When TiSi2 (Strukturbericht C54), (113) twin boundary, S on Si site (1 solute atom per 0.72 nm², axes chosen with a < b < c) is calculated with PBEsol (remark: not checked against measurements; may depend strongly on the coverage; the fracture surfaces are metastable), the Rice-Wang change in work of separation per solute atom, solute at its most stable site on either fracture surface (negative if embrittling) is -0.96 eV. We ran r2SCAN on r2SCAN+rVV10 geometries on an N atom (in C8H20N2Si; bonded to 2 C and Si, and to Ir of the surface) of reacted SiH2(NEt2)2 (split into C8H20N2Si (on Ir) and 2 × H (on Ir)) on bare Ir(111) surface (surface concentration Γ = 0.63 nm⁻²) (remark: other products may be lower) and found that its Bader charge on N in the ground state is -1.37 e, its q_Bader(N) with the core hole (hole charge included) is -1.28 e and its increase in the adsorbate's Bader electron population with the core hole (an overestimate of the charge transfer) is 0.68. We ran G0W0@ωB97X-D3(BJ)//ωB97X-D3(BJ) on gaseous Cu(acac)(PMe3) (name: (acetylacetonato)(trimethylphosphine)copper) (remark: not checked against measurements) and found that its negative of the energy of occupied level 13 relative to vacuum, counted from the highest, degenerate levels grouped is 13.1 eV, its negative of the energy of occupied level 14 relative to vacuum, counted from the highest, degenerate levels grouped is 13.7 eV, its negative of the energy of occupied level 15 relative to vacuum, counted from the highest, degenerate levels grouped is 13.8 eV, its negative of the energy of occupied level 16 relative to vacuum, counted from the highest, degenerate levels grouped is 14.2 eV, its negative of the energy of occupied level 17 relative to vacuum, counted from the highest, degenerate levels grouped is 14.5 eV and its negative of the energy of occupied level 18 relative to vacuum, counted from the highest, degenerate levels grouped is 14.6 eV. When the reaction Al(N(CH3)2)3* → Al(N(CH3)2)2* + N(CH3)2* on Al/Ru-terminated RuAl(110) is calculated with RPBE//rev-vdW-DF2 (remark: this method puts whole depositions too far uphill), the ΔE_r (each adsorbed species calculated separately) is 0.27 eV. When a Zn atom occupying an Au lattice site (ZnAu) in purple gold (AuAl2) [Fm-3m] is calculated with r2SCAN, the q_Bader(Zn) is -2.53 e, the Zn magnetic moment is 0 μB, the Ω_rel is -2.7 Å^3 and the d_min(Zn-Al) is 2.59 angstrom. When an O atom (neighbours Ga at 1.82 Å (which has 4 O), Zn at 1.95 Å (4 O), In at 2.02 Å (6 O), In at 2.61 Å (6 O); 3.82 Å from the defect) at an O vacancy (charge +2; the missing O was bonded to 1 In, 1 Ga and 1 Zn; nearest metals Zn at 2.3 Å, In at 3.3 Å, Ga at 3.3 Å and In at 3.6 Å) in low-density a-InGaZnO4 (ρ = 4.75 g/cm³) (spectral broadening 1 eV, measured ZnO peak used as the energy calibration standard) is calculated with LAK with a full core hole on r2SCAN geometries (remark: not checked against measurements; a learned potential made the glass), the absolute height of the 1st of 5 peaks in the oxygen K-edge absorption spectrum is 0.70 Mb, the σ_abs at O K-edge peak 2 of 5 is 0.83 Mb, the O K-edge absorption cross section at the 3rd of 5 peaks is 0.89 Mb, the photoabsorption cross-section σ at O K-edge peak 4 of 5 is 0.36 Mb and the photoabsorption cross-section σ at O K-edge peak 5 of 5 is 0.46 Mb. When an O atom (bonded to 2 In and 1 Zn at 1.97 to 2.18 Å) in amorphous oxide with a metal composition of In:Ga:Zn = 2:1:3 (quenched, defect-free, sample ID 5) is calculated with r2SCAN with semicore states (remark: such values missed their lab check; a learned potential made the glass), the ¹⁷O quadrupolar coupling constant C_Q is 3.36 MHz. We ran binary-encounter-Bethe (BEB) theory on G0W0 levels//ωB97X-D3(BJ) on gaseous HOF (name: hypofluorous acid) (remark: not checked against measurements) and found that its Maxwell-averaged electron ionisation rate coefficient ⟨σv⟩ at T_e = 2 eV is 1.4e-17 m³/s, its Maxwell-averaged electron ionisation rate coefficient ⟨σv⟩ at T_e = 3 eV is 1.9e-16 m³/s, its Maxwell-averaged electron ionisation rate coefficient ⟨σv⟩ at T_e = 5 eV is 1.9e-15 m³/s and its Maxwell-averaged electron ionisation rate coefficient ⟨σv⟩ at T_e = 10 eV is 1.4e-14 m³/s.